Calculated properties

Crystal & Method & Lowest optical phonon at the zone centre (negative if imaginary) [cm⁻¹] \\
\hline
4H-Ge & Tersoff (force field) & 75.35 \\